ScMo2Co3Ge3 in Imm2, (011) surface, no spin / r2SCAN+rVV10 (remark: may be polar) / surface energy per unit area 2.71 J/m²